Computed values

Compound; Symmetry; Case; Method; Result
Ga2Se2Te; No. 160; -; rev-vdW-DF2; formation energy per atom -0.3 eV per atom
ordered Cd0.5Zn0.5Se; No. 122; -; DFT-r2SCAN; "C33 73.22 GPa; C44 30.93 GPa; Poisson's ratio (Voigt–Reuss–Hill average) 0.334; longitudinal sound velocity vl (polycrystalline) 4.001 km/s; shear sound speed (polycrystalline) 1.996 km/s; Debye temperature (elastic) 226.7 K"
CMoNTi; No. 160; -; DFT-r2SCAN; cell volume per atom 10 Å³/atom
C5Ta4W; No. 166; -1.5% isotropic strain within the (0001) plane; DFT-PBE; "electronic DOS in a window of about ±0.2 eV centered on the Fermi energy 0.329 states/eV per atom; elastic strain energy 9.449 meV atom⁻¹; average in-plane normal stress (+ tensile, − compressive) -9.203 GPa"